Relaxed structures from a DFT study of As on Si's site at the Si core of the Lomer edge dislocation in SiC (F-43m)

They can include metastable forms and reference structures, such as a clean host or a free molecule. Learned potentials proposed many of the starting structures, and made any amorphous part.

The defect in the dipole's cell (AsC280Si279, charge +1), relaxed in r2SCAN:
560
Lattice="15.3561 -15.482 -1.5404 15.3562 15.482 1.5401 0 0 12.3218" pbc="T T T"
Si 15.306 -13.823 0
C 13.913 -12.652 0
C 16.963 -12.725 0
Si 15.745 -9.397 0
Si 18.823 -9.44 -0.003
Si 12.736 -9.319 0
Si 9.728 -9.207 0
C 14.276 -8.264 0
C 17.313 -8.304 0
C 20.43 -8.35 -0.001
C 8.187 -8.195 0
C 11.27 -8.207 0
Si 6.649 -5.163 0
Si 9.726 -5.163 0
Si 12.735 -5.073 0
Si 15.733 -4.99 0
Si 18.822 -4.947 0
Si 21.966 -4.874 -0.001
Si 25.121 -4.875 -0.001
C 8.187 -4.176 0
C 5.178 -4.059 0
C 11.197 -4.059 0
C 14.166 -3.908 0
C 17.217 -3.862 0
C 20.34 -3.791 0
C 26.747 -3.791 0
C 23.544 -3.691 0
Si 7.037 -1.043 -0.001
Si 9.337 -1.043 0
Si 4.167 -0.685 -0.001
Si 12.207 -0.685 -0.001
Si 1.118 -0.587 0
Si 15.257 -0.587 -0.001
Si 18.359 -0.517 0
Si 28.728 -0.517 0
Si 21.552 -0.364 0
Si 25.536 -0.363 0
C 15.062 -14.908 1.54
Si 14.07 -11.565 1.54
Si 17.113 -11.634 1.54
C 18.755 -10.557 1.541
C 15.662 -10.489 1.54
C 12.676 -10.374 1.54
Si 8.187 -7.184 1.54
Si 11.272 -7.187 1.54
Si 14.287 -7.196 1.54
Si 17.324 -7.192 1.54
Si 20.434 -7.197 1.54
Si 23.544 -7.197 1.54
C 6.641 -6.176 1.54
C 9.734 -6.176 1.54
C 12.778 -6.118 1.54
C 15.788 -6.083 1.54
C 18.868 -6.075 1.54
C 21.989 -6.034 1.54
Si 8.187 -3.176 1.54
Si 5.249 -3.02 1.54
Si 11.126 -3.02 1.54
Si 14.046 -2.826 1.54
Si 17.1 -2.761 1.54
Si 20.258 -2.665 1.54
Si 26.829 -2.665 1.54
Si 23.544 -2.534 1.54
C 6.77 -2.048 1.54
C 9.605 -2.048 1.54
C 3.926 -1.762 1.54
C 12.449 -1.762 1.539
C 15.468 -1.673 1.54
C 18.562 -1.613 1.54
C 28.526 -1.613 1.54
C 21.773 -1.48 1.54
C 25.315 -1.48 1.54
Si 6.188 1.415 1.537
Si 10.187 1.415 1.537
Si 3.03 1.59 1.539
Si 13.345 1.59 1.539
Si 16.425 1.659 1.54
Si 19.442 1.757 1.54
Si 27.646 1.758 1.54
Si 22.255 2.086 1.54
Si 24.832 2.086 1.54
C 8.186 2.388 1.5
C 4.77 2.656 1.539
C 11.605 2.656 1.539
C 14.768 2.757 1.54
C 17.818 2.829 1.54
C 20.702 3.048 1.54
C 26.386 3.048 1.54
C 23.544 3.323 1.54
Si 6.617 5.971 1.517
Si 9.758 5.971 1.517
Si 12.908 6.042 1.538
Si 15.986 6.085 1.54
Si 18.995 6.162 1.54
Si 22.002 6.274 1.54
C 8.188 7.116 1.538
C 11.301 7.132 1.54
C 14.417 7.177 1.54
C 17.455 7.218 1.54
C 20.461 7.275 1.54
Si 18.996 10.409 1.54
Si 12.91 10.535 1.54
Si 15.998 10.492 1.54
C 14.514 11.62 1.54
C 17.565 11.574 1.54
Si 15.306 -13.823 3.081
C 13.913 -12.652 3.081
C 16.963 -12.725 3.081
Si 15.745 -9.397 3.081
Si 18.822 -9.44 3.084
Si 12.736 -9.319 3.081
Si 9.728 -9.207 3.081
C 14.276 -8.264 3.081
C 17.313 -8.304 3.081
C 20.429 -8.35 3.081
C 8.187 -8.195 3.081
C 11.27 -8.207 3.081
Si 6.649 -5.163 3.081
Si 9.726 -5.163 3.081
Si 12.735 -5.074 3.081
Si 15.733 -4.99 3.081
Si 18.822 -4.947 3.081
Si 21.967 -4.875 3.081
Si 25.121 -4.875 3.081
C 8.187 -4.176 3.081
C 5.178 -4.059 3.081
C 11.197 -4.059 3.081
C 14.166 -3.908 3.081
C 17.217 -3.862 3.081
C 20.34 -3.791 3.081
C 26.747 -3.791 3.081
C 23.544 -3.692 3.081
Si 7.036 -1.043 3.081
Si 9.339 -1.045 3.081
Si 4.162 -0.689 3.081
Si 12.213 -0.689 3.08
Si 1.116 -0.588 3.081
Si 15.259 -0.589 3.081
Si 18.36 -0.517 3.081
Si 28.728 -0.517 3.08
Si 21.552 -0.364 3.081
Si 25.535 -0.363 3.081
C 5.887 0.37 3.08
C 10.487 0.371 3.08
C 2.792 0.511 3.081
C 13.583 0.511 3.081
C 16.668 0.574 3.081
C 19.763 0.672 3.081
C 27.324 0.672 3.08
C 22.726 1.069 3.081
C 24.362 1.069 3.081
As 8.186 3.584 3.081
Si 4.873 3.75 3.081
Si 11.501 3.75 3.081
Si 14.618 3.848 3.081
Si 17.661 3.917 3.081
Si 20.61 4.1 3.081
Si 26.477 4.1 3.08
Si 23.544 4.288 3.081
C 6.555 4.818 3.081
C 9.818 4.817 3.081
C 12.975 4.924 3.081
C 16.069 4.993 3.081
C 19.055 5.108 3.081
C 22.013 5.27 3.081
C 25.074 5.27 3.081
Si 11.297 8.285 3.081
Si 14.407 8.29 3.081
Si 17.444 8.286 3.081
Si 20.459 8.295 3.081
C 9.742 9.448 3.081
C 12.863 9.407 3.081
C 15.942 9.399 3.081
C 18.953 9.364 3.081
Si 14.631 12.722 3.08
Si 17.685 12.656 3.08
C 16.263 13.809 3.08
C 15.064 -14.907 4.621
Si 14.071 -11.565 4.621
Si 17.118 -11.632 4.622
C 18.759 -10.56 4.621
C 15.663 -10.489 4.621
C 12.677 -10.374 4.621
Si 8.187 -7.184 4.621
Si 11.272 -7.187 4.621
Si 14.287 -7.196 4.621
Si 17.324 -7.192 4.622
Si 20.433 -7.197 4.625
Si 23.544 -7.197 4.627
C 6.641 -6.176 4.621
C 9.734 -6.176 4.621
C 12.778 -6.118 4.621
C 15.788 -6.083 4.621
C 18.867 -6.074 4.621
C 21.988 -6.033 4.621
Si 8.187 -3.176 4.621
Si 5.249 -3.02 4.621
Si 11.126 -3.02 4.621
Si 14.046 -2.826 4.621
Si 17.1 -2.761 4.621
Si 20.258 -2.665 4.621
Si 26.829 -2.665 4.621
Si 23.544 -2.534 4.621
C 6.771 -2.048 4.621
C 9.605 -2.049 4.621
C 3.926 -1.762 4.622
C 12.448 -1.762 4.622
C 15.468 -1.673 4.621
C 18.561 -1.613 4.621
C 28.526 -1.613 4.621
C 21.773 -1.48 4.621
C 25.315 -1.48 4.621
Si 6.189 1.415 4.624
Si 10.188 1.414 4.625
Si 3.03 1.59 4.622
Si 13.345 1.59 4.622
Si 16.425 1.659 4.621
Si 19.442 1.757 4.621
Si 27.646 1.758 4.621
Si 22.255 2.086 4.621
Si 24.832 2.086 4.621
C 4.77 2.656 4.622
C 11.605 2.656 4.622
C 14.767 2.757 4.621
C 17.817 2.829 4.621
C 20.702 3.048 4.621
C 26.386 3.048 4.621
C 23.544 3.323 4.621
Si 6.617 5.971 4.645
Si 9.757 5.971 4.644
Si 12.908 6.042 4.624
Si 15.986 6.085 4.622
Si 18.995 6.162 4.621
Si 22.002 6.274 4.621
C 8.188 7.116 4.623
C 11.301 7.132 4.621
C 14.417 7.178 4.621
C 17.455 7.218 4.621
C 20.461 7.275 4.621
Si 18.995 10.409 4.621
Si 12.909 10.535 4.621
Si 15.998 10.491 4.621
C 14.514 11.62 4.621
C 17.565 11.574 4.621
C 8.185 2.389 4.661
Si 15.31 -13.822 6.161
C 13.915 -12.653 6.161
C 16.967 -12.725 6.161
Si 15.746 -9.397 6.161
Si 18.825 -9.44 6.162
Si 12.736 -9.319 6.161
Si 9.729 -9.208 6.161
C 20.432 -8.352 6.161
C 14.276 -8.264 6.161
C 17.314 -8.304 6.161
C 8.187 -8.195 6.161
C 11.27 -8.207 6.161
Si 6.649 -5.163 6.161
Si 9.726 -5.163 6.161
Si 12.735 -5.073 6.161
Si 15.733 -4.99 6.161
Si 18.821 -4.947 6.162
Si 21.966 -4.874 6.162
Si 25.121 -4.874 6.162
C 8.187 -4.176 6.161
C 5.178 -4.059 6.161
C 11.197 -4.059 6.161
C 14.166 -3.908 6.162
C 17.216 -3.861 6.161
C 20.34 -3.79 6.161
C 26.747 -3.79 6.161
C 23.544 -3.691 6.161
Si 7.037 -1.043 6.162
Si 9.337 -1.043 6.162
Si 4.168 -0.685 6.163
Si 12.207 -0.685 6.163
Si 1.118 -0.587 6.162
Si 15.257 -0.587 6.162
Si 18.359 -0.517 6.161
Si 28.729 -0.517 6.161
Si 21.552 -0.363 6.161
Si 25.536 -0.363 6.161
C 5.892 0.373 6.164
C 10.482 0.373 6.164
C 2.795 0.512 6.162
C 13.58 0.512 6.162
C 16.667 0.574 6.161
C 19.763 0.672 6.161
C 27.325 0.672 6.161
C 22.725 1.069 6.161
C 24.362 1.069 6.161
Si 8.187 3.596 6.187
Si 4.9 3.763 6.165
Si 11.475 3.763 6.166
Si 14.613 3.849 6.162
Si 17.66 3.917 6.161
Si 20.61 4.1 6.161
Si 26.477 4.1 6.161
Si 23.544 4.288 6.161
C 6.597 4.786 6.162
C 9.778 4.786 6.162
C 12.972 4.922 6.161
C 16.068 4.992 6.161
C 19.054 5.108 6.161
C 22.013 5.27 6.161
C 25.074 5.27 6.161
Si 11.298 8.285 6.165
Si 14.407 8.29 6.162
Si 17.444 8.286 6.161
Si 20.459 8.295 6.161
C 9.743 9.449 6.162
C 12.864 9.407 6.161
C 15.943 9.399 6.161
C 18.953 9.364 6.161
Si 14.631 12.722 6.161
Si 17.685 12.656 6.162
C 16.263 13.809 6.161
C 15.065 -14.907 7.701
Si 14.072 -11.564 7.701
Si 17.12 -11.632 7.701
C 18.759 -10.56 7.701
C 15.664 -10.489 7.701
C 12.677 -10.374 7.701
Si 8.187 -7.184 7.701
Si 11.272 -7.187 7.701
Si 14.287 -7.196 7.701
Si 17.324 -7.192 7.701
Si 20.434 -7.199 7.701
Si 23.544 -7.2 7.701
C 6.641 -6.176 7.701
C 9.734 -6.176 7.701
C 12.778 -6.118 7.701
C 15.788 -6.083 7.701
C 18.867 -6.075 7.701
C 21.988 -6.033 7.701
Si 8.187 -3.175 7.702
Si 5.25 -3.019 7.701
Si 11.125 -3.019 7.702
Si 14.044 -2.825 7.702
Si 17.099 -2.76 7.702
Si 20.258 -2.664 7.701
Si 26.83 -2.665 7.701
Si 23.544 -2.534 7.701
C 6.77 -2.048 7.701
C 9.604 -2.048 7.701
C 3.928 -1.761 7.702
C 12.447 -1.761 7.702
C 15.466 -1.672 7.702
C 18.561 -1.612 7.701
C 28.526 -1.612 7.701
C 21.772 -1.48 7.701
C 25.315 -1.48 7.701
Si 6.227 1.434 7.704
Si 10.146 1.435 7.704
Si 3.042 1.595 7.702
Si 13.333 1.595 7.702
Si 16.421 1.66 7.702
Si 19.441 1.758 7.701
Si 27.647 1.758 7.701
Si 22.255 2.086 7.701
Si 24.832 2.086 7.701
C 8.188 2.408 7.701
C 4.779 2.656 7.701
C 11.596 2.656 7.701
C 14.764 2.757 7.701
C 17.816 2.829 7.701
C 20.701 3.048 7.701
C 26.386 3.048 7.701
C 23.544 3.322 7.701
Si 6.621 5.953 7.707
Si 9.754 5.953 7.707
Si 12.906 6.041 7.703
Si 15.985 6.085 7.702
Si 18.994 6.162 7.701
Si 22.002 6.274 7.701
C 8.188 7.114 7.702
C 11.299 7.13 7.702
C 14.417 7.177 7.702
C 17.455 7.217 7.701
C 20.461 7.275 7.701
Si 18.996 10.409 7.702
Si 12.91 10.535 7.702
Si 15.998 10.492 7.702
C 14.515 11.621 7.702
C 17.565 11.574 7.702
Si 15.31 -13.822 9.241
C 13.915 -12.652 9.241
C 16.967 -12.725 9.241
Si 15.746 -9.397 9.241
Si 18.825 -9.441 9.24
Si 12.736 -9.32 9.241
Si 9.729 -9.208 9.241
C 20.432 -8.352 9.241
C 14.276 -8.264 9.241
C 17.314 -8.304 9.241
C 8.187 -8.195 9.242
C 11.27 -8.207 9.241
Si 6.649 -5.162 9.242
Si 9.726 -5.162 9.242
Si 12.735 -5.073 9.241
Si 15.733 -4.99 9.241
Si 18.821 -4.947 9.241
Si 21.966 -4.874 9.24
Si 25.121 -4.874 9.24
C 8.187 -4.176 9.242
C 5.178 -4.059 9.242
C 11.197 -4.059 9.242
C 14.165 -3.908 9.241
C 17.216 -3.861 9.241
C 20.34 -3.79 9.241
C 26.747 -3.79 9.241
C 23.544 -3.691 9.241
Si 7.037 -1.041 9.241
Si 9.337 -1.04 9.242
Si 4.173 -0.681 9.242
Si 12.202 -0.68 9.242
Si 1.121 -0.585 9.242
Si 15.254 -0.585 9.242
Si 18.358 -0.516 9.242
Si 28.729 -0.516 9.241
Si 21.551 -0.363 9.241
Si 25.536 -0.363 9.241
C 5.896 0.377 9.242
C 10.478 0.377 9.242
C 2.797 0.514 9.242
C 13.578 0.514 9.242
C 16.666 0.575 9.242
C 19.762 0.672 9.242
C 27.325 0.672 9.241
C 22.725 1.069 9.241
C 24.362 1.069 9.241
Si 8.187 3.581 9.241
Si 4.904 3.763 9.242
Si 11.471 3.763 9.242
Si 14.611 3.85 9.242
Si 17.659 3.917 9.241
Si 20.61 4.1 9.242
Si 26.478 4.1 9.241
Si 23.544 4.288 9.241
C 6.596 4.784 9.242
C 9.778 4.784 9.242
C 12.971 4.922 9.242
C 16.067 4.992 9.242
C 19.054 5.108 9.241
C 22.013 5.269 9.241
C 25.074 5.27 9.241
Si 11.297 8.283 9.242
Si 14.407 8.29 9.242
Si 17.444 8.286 9.242
Si 20.459 8.295 9.242
C 9.743 9.449 9.242
C 12.864 9.407 9.242
C 15.943 9.399 9.242
C 18.953 9.364 9.242
Si 14.632 12.722 9.242
Si 17.687 12.657 9.242
C 16.264 13.81 9.242
C 15.064 -14.907 10.782
Si 14.071 -11.565 10.781
Si 17.118 -11.632 10.781
C 18.759 -10.56 10.781
C 15.663 -10.489 10.782
C 12.677 -10.374 10.782
Si 8.187 -7.184 10.782
Si 11.272 -7.187 10.782
Si 14.287 -7.196 10.781
Si 17.324 -7.192 10.781
Si 20.433 -7.197 10.778
Si 23.544 -7.197 10.776
C 6.641 -6.176 10.782
C 9.734 -6.176 10.782
C 12.778 -6.118 10.782
C 15.788 -6.083 10.782
C 18.867 -6.074 10.781
C 21.988 -6.033 10.781
Si 8.187 -3.175 10.781
Si 5.249 -3.019 10.782
Si 11.125 -3.019 10.781
Si 14.044 -2.825 10.781
Si 17.099 -2.76 10.781
Si 20.258 -2.665 10.781
Si 26.83 -2.665 10.781
Si 23.544 -2.534 10.781
C 6.77 -2.048 10.782
C 9.604 -2.048 10.782
C 3.927 -1.761 10.781
C 12.447 -1.761 10.781
C 15.467 -1.672 10.781
C 18.561 -1.613 10.782
C 28.526 -1.613 10.782
C 21.772 -1.48 10.782
C 25.315 -1.48 10.782
Si 6.227 1.434 10.78
Si 10.147 1.435 10.78
Si 3.041 1.595 10.781
Si 13.333 1.595 10.781
Si 16.421 1.66 10.782
Si 19.441 1.758 10.782
Si 27.647 1.758 10.782
Si 22.255 2.086 10.782
Si 24.832 2.086 10.782
C 8.188 2.408 10.782
C 4.778 2.656 10.782
C 11.596 2.656 10.782
C 14.764 2.757 10.782
C 17.816 2.829 10.782
C 20.701 3.048 10.782
C 26.386 3.048 10.782
C 23.544 3.322 10.782
Si 6.621 5.953 10.776
Si 9.754 5.953 10.776
Si 12.906 6.041 10.78
Si 15.985 6.085 10.781
Si 18.995 6.162 10.782
Si 22.002 6.274 10.782
C 8.188 7.114 10.781
C 11.299 7.13 10.781
C 14.417 7.177 10.782
C 17.455 7.217 10.782
C 20.461 7.275 10.782
Si 18.996 10.409 10.782
Si 12.91 10.535 10.781
Si 15.998 10.492 10.782
C 14.515 11.621 10.782
C 17.565 11.574 10.782
C 5.892 0.373 12.319
C 10.482 0.373 12.319
C 2.794 0.512 12.321
C 13.58 0.512 12.321
C 16.667 0.575 12.322
C 19.763 0.672 12.322
C 27.325 0.672 12.322
C 22.725 1.069 12.322
C 24.362 1.069 12.322
Si 8.187 3.595 12.294
Si 4.9 3.763 12.318
Si 11.474 3.763 12.318
Si 14.613 3.849 12.321
Si 17.66 3.917 12.322
Si 20.61 4.1 12.322
Si 26.477 4.1 12.322
Si 23.544 4.288 12.322
C 6.597 4.786 12.321
C 9.778 4.786 12.321
C 12.972 4.922 12.322
C 16.068 4.992 12.322
C 19.054 5.108 12.322
C 22.013 5.27 12.322
C 25.074 5.27 12.322
Si 11.298 8.285 12.318
Si 14.407 8.29 12.321
Si 17.444 8.286 12.322
Si 20.459 8.295 12.322
C 9.743 9.449 12.321
C 12.864 9.407 12.322
C 15.943 9.399 12.322
C 18.953 9.364 12.322
Si 14.632 12.722 12.322
Si 17.687 12.657 12.321
C 16.264 13.81 12.322
